Calculated properties

1. AuIr₂B₂ (space group I4/mmm, No. 139): r2SCAN meta-GGA ρλ along the worst axis 156 ×10⁻¹⁶ Ω m²
2. GaRu₃Mo₂ (space group P4/mmm, No. 123): r2SCAN meta-GGA volume-normalized absorption cross section of a small nanosphere in water (400–700 nm) 8.4 μm²/μm³, volume-normalized absorption cross section of a small nanosphere in water (700–1350 nm) 3.7 μm²/μm³